Calculated properties

When AlB2-type VB2 is calculated with AM05, the calculated band gap is 0.00 eV. Measurements on it find a band gap of 0 eV (a metal, no gap).